First-principles data

| compound | symmetry | method | result |
|---|---|---|---|
| NbAg3Te4 | No. 215 | HSE | calculated lowest direct bandgap 2.02 eV |
| (0 1 1) Ag2Ca surface | No. 74 | r²SCAN | surface energy 0.72 J/m² |
| LuCo2Tl | Pmma | r²SCAN | V/N 17.8 A^3/atom |
| PbFCl-type lanthanum fluorosulfide | - | r²SCAN | net magnetic moment μ 0.00 μ_B/atom |